Calculated properties

Q: What does r2SCAN give for orthorhombic CuRhZr2 (Amm2)?
A: The unscreened plasma energy of free electrons is 3.39 eV, the least unscreened plasma energy over polarisations is 3.13 eV, the lowest plasmon is 15.02 eV, the plasmonic quality −ε1/ε2 at 633 nm is 0.07, the sunlight absorbed by an opaque piece is 41 % and the daylight through a 10 nm film is 26 %.

Task: estimate the r2SCAN result for monoclinic CuNiSe3 (C2/m).
Answer: unscreened plasma energy of free electrons 2.94 eV, least unscreened plasma energy over polarisations 2.00 eV, lowest plasmon 20.00 eV, plasmonic quality −ε1/ε2 at 633 nm 0.32, sunlight absorbed by an opaque piece 40 % and daylight through a 10 nm film 26 %

Task: estimate the r2SCAN result for tetragonal NiSn3Y (I4mm).
Answer: unscreened plasma energy of free electrons 3.89 eV, least unscreened plasma energy over polarisations 2.66 eV, lowest plasmon 13.62 eV, plasmonic quality −ε1/ε2 at 633 nm 0.27, sunlight absorbed by an opaque piece 36 % and daylight through a 10 nm film 18 %

Task: estimate the r2SCAN result for Sc3Ag (Imma).
Answer: unscreened plasma energy of free electrons 1.47 eV, least unscreened plasma energy over polarisations 1.31 eV, lowest plasmon 12.29 eV, plasmonic quality −ε1/ε2 at 633 nm 0.14, sunlight absorbed by an opaque piece 46 % and daylight through a 10 nm film 32 %

Task: estimate the r2SCAN result for trigonal As3GeHf4 (P-3m1).
Answer: unscreened plasma energy of free electrons 3.51 eV, least unscreened plasma energy over polarisations 2.59 eV, lowest plasmon 19.01 eV, plasmonic quality −ε1/ε2 at 633 nm 0.03, sunlight absorbed by an opaque piece 49 % and daylight through a 10 nm film 33 %

Task: estimate the r2SCAN result for monoclinic CuZn3Zr (P21/m).
Answer: unscreened plasma energy of free electrons 3.63 eV, least unscreened plasma energy over polarisations 2.98 eV, lowest plasmon 14.21 eV, plasmonic quality −ε1/ε2 at 633 nm 0.17, sunlight absorbed by an opaque piece 41 % and daylight through a 10 nm film 29 %

Q: What does r2SCAN give for tetragonal PdRuZr6 (I4/mmm)?
A: The unscreened plasma energy of free electrons is 3.82 eV, the least unscreened plasma energy over polarisations is 3.41 eV, the lowest plasmon is 10.43 eV, the plasmonic quality −ε1/ε2 at 633 nm is 0.31, the sunlight absorbed by an opaque piece is 37 % and the daylight through a 10 nm film is 21 %.

Q: What does r2SCAN give for tetragonal Nb2VZn (P4/mmm)?
A: The unscreened plasma energy of free electrons is 4.73 eV, the least unscreened plasma energy over polarisations is 4.27 eV, the lowest plasmon is 18.32 eV, the plasmonic quality −ε1/ε2 at 633 nm is 0.00, the sunlight absorbed by an opaque piece is 39 % and the daylight through a 10 nm film is 18 %.

Task: estimate the r2SCAN result for ZrCu2Zn3 (P63/mmc).
Answer: unscreened plasma energy of free electrons 4.40 eV, least unscreened plasma energy over polarisations 3.55 eV, lowest plasmon 13.90 eV, plasmonic quality −ε1/ε2 at 633 nm 0.42, sunlight absorbed by an opaque piece 39 % and daylight through a 10 nm film 30 %

Q: What does r2SCAN give for monoclinic NiPtZn3 (C2/c)?
A: The unscreened plasma energy of free electrons is 6.32 eV, the least unscreened plasma energy over polarisations is 5.51 eV, the lowest plasmon is 14.86 eV, the plasmonic quality −ε1/ε2 at 633 nm is 0.30, the sunlight absorbed by an opaque piece is 34 % and the daylight through a 10 nm film is 26 %.

Q: What does r2SCAN give for orthorhombic CrRh5Ti6 (Cmmm)?
A: The unscreened plasma energy of free electrons is 4.02 eV, the least unscreened plasma energy over polarisations is 3.36 eV, the lowest plasmon is 10.57 eV, the sunlight absorbed by an opaque piece is 41 %, the daylight through a 10 nm film is 18 % and the width of hyperbolic range is 0.00 eV.

Q: What does r2SCAN give for tetragonal Au2PSr (I-4m2)?
A: The unscreened plasma energy of free electrons is 3.31 eV, the least unscreened plasma energy over polarisations is 2.82 eV, the lowest plasmon is 8.80 eV, the sunlight absorbed by an opaque piece is 63 %, the daylight through a 10 nm film is 53 % and the width of hyperbolic range is 0.00 eV.

Task: estimate the r2SCAN result for tetragonal GaMn3Ti4 (P4/mmm).
Answer: unscreened plasma energy of free electrons 3.18 eV, least unscreened plasma energy over polarisations 2.17 eV, lowest plasmon 16.18 eV, sunlight absorbed by an opaque piece 44 %, daylight through a 10 nm film 16 % and width of hyperbolic range 0.00 eV

Q: What does r2SCAN give for cubic AsCoV6 (Pm-3)?
A: The unscreened plasma energy of free electrons is 2.90 eV, the lowest plasmon is 20.89 eV, the plasmonic quality −ε1/ε2 at 633 nm is 0.21, the sunlight absorbed by an opaque piece is 34 %, the daylight through a 10 nm film is 13 % and the mean interband ε2 from 800 to 2500 nm is 63.

Q: What does r2SCAN give for ScZr4Rh (C2/m)?
A: The unscreened plasma energy of free electrons is 2.70 eV, the least unscreened plasma energy over polarisations is 2.42 eV, the lowest plasmon is 9.41 eV, the plasmonic quality −ε1/ε2 at 633 nm is 0.15, the sunlight absorbed by an opaque piece is 39 % and the daylight through a 10 nm film is 20 %.

Task: estimate the r2SCAN result for orthorhombic Ge2NdNi (Cmcm).
Answer: unscreened plasma energy of free electrons 4.48 eV, least unscreened plasma energy over polarisations 3.52 eV, lowest plasmon 15.82 eV, sunlight absorbed by an opaque piece 46 %, daylight through a 10 nm film 28 % and width of hyperbolic range 0.00 eV

Task: estimate the r2SCAN result for tetragonal AgGa5Zn8 (I-4).
Answer: unscreened plasma energy of free electrons 4.42 eV, least unscreened plasma energy over polarisations 4.31 eV, lowest plasmon 12.82 eV, plasmonic quality −ε1/ε2 at 633 nm 0.84, sunlight absorbed by an opaque piece 23 % and daylight through a 10 nm film 11 %

Task: estimate the r2SCAN result for tetragonal Co2CrNi9 (P4/mmm).
Answer: unscreened plasma energy of free electrons 4.35 eV, least unscreened plasma energy over polarisations 3.62 eV, lowest plasmon 11.58 eV, plasmonic quality −ε1/ε2 at 633 nm 0.49, sunlight absorbed by an opaque piece 30 % and daylight through a 10 nm film 17 %

Q: What does r2SCAN give for monoclinic Nb3Ta2Ti2 (C2/m)?
A: The unscreened plasma energy of free electrons is 5.11 eV, the least unscreened plasma energy over polarisations is 4.35 eV, the lowest plasmon is 20.16 eV, the plasmonic quality −ε1/ε2 at 633 nm is 0.53, the sunlight absorbed by an opaque piece is 32 % and the daylight through a 10 nm film is 30 %.

Q: What does r2SCAN give for monoclinic B2Ir2Rh (P21/m)?
A: The unscreened plasma energy of free electrons is 4.64 eV, the least unscreened plasma energy over polarisations is 4.31 eV, the sunlight absorbed by an opaque piece is 42 %, the daylight through a 10 nm film is 25 %, the width of hyperbolic range is 0.00 eV and the mean interband ε2 from 800 to 2500 nm is 39.

Task: estimate the r2SCAN result for hexagonal Co6ScSi6 (P6/mmm).
Answer: unscreened plasma energy of free electrons 3.65 eV, least unscreened plasma energy over polarisations 2.00 eV, lowest plasmon 20.63 eV, plasmonic quality −ε1/ε2 at 633 nm 0.04, sunlight absorbed by an opaque piece 47 % and daylight through a 10 nm film 43 %

Q: What does r2SCAN give for orthorhombic B4Fe2Mn (Immm)?
A: The unscreened plasma energy of free electrons is 2.76 eV, the sunlight absorbed by an opaque piece is 46 %, the daylight through a 10 nm film is 21 % and the mean interband ε2 from 800 to 2500 nm is 34.

Q: What does r2SCAN give for tetragonal Au2MgRh (P4/mmm)?
A: The unscreened plasma energy of free electrons is 5.40 eV, the plasmonic quality −ε1/ε2 at 633 nm is 0.17, the sunlight absorbed by an opaque piece is 36 %, the daylight through a 10 nm film is 26 %, the width of hyperbolic range is 0.00 eV and the mean interband ε2 from 800 to 2500 nm is 32.

Q: What does r2SCAN give for AgAu8Ge2 (C2/m)?
A: The unscreened plasma energy of free electrons is 5.04 eV, the least unscreened plasma energy over polarisations is 4.57 eV, the plasmonic quality −ε1/ε2 at 633 nm is 1.0, the sunlight absorbed by an opaque piece is 27 %, the daylight through a 10 nm film is 27 % and the width of hyperbolic range is 0.00 eV.